Computed values

orthorhombic FeTaO4 (#60) by r²SCAN+U → Fe RMS displacement per axis at 298 K 0.070 Å, Ta RMS displacement per axis at 298 K 0.056 Å, O RMS displacement per axis at 298 K 0.072 Å